interstitial hydrogen in amorphous indium gallium zinc oxide (In:Ga:Zn = 1:1:2), mean over samples, Fermi level at the conduction band minimum, against ½H₂ by HSE06 (relaxed in HSE06) (remark: a learned potential made the glass; the activation energy is too high, to judge by measurements) => lowest formation energy plus long-range migration barrier (charge +1) 0.31 eV
H interstitial in amorphous Ga-Zn-O (Ga:Zn = 1:5), E_F at CBM, ½H₂ as reference state, 150-atom structure no. 1 by HSE06 hybrid DFT (remark: a learned potential made the glass; the activation energy is too high, to judge by measurements) => lowest formation energy plus long-range migration barrier (charge +1) 0.55 eV
oxygen vacancy in amorphous Ga₂O₃, E_F at CBM, ½O₂ as reference state, 180-atom structure no. 8 by HISS (remark: a learned potential made the glass; not checked against measurements; the highest saddle's energy is only estimated) => lowest formation energy plus long-range migration barrier (charge +2) 6.82 eV
interstitial hydrogen in low-density amorphous InGaZnO₄ (5.53 g/cm³), E_F at CBM, ½H₂ as reference state, 168-atom structure no. 7 by HSE06 (relaxed in HSE06) (remark: a learned potential made the glass; the activation energy is too high, to judge by measurements) => lowest formation energy plus long-range migration barrier (charge +1) 0.34 eV